DFT results

crystal & symmetry & theory & remark & result \\
\hline
Na$_2$InGaTe$_4$ & I$\bar{4}$2m & hybrid DFT (HSE06) & without LO-TO splitting & top optical phonon 219 cm⁻¹ \\
Zn$_3$TeS$_2$ & I2$_1$2$_1$2$_1$ & Stillinger-Weber (force field) & - & lowest optical phonon at the zone centre (negative if imaginary) -58.78 cm⁻¹ \\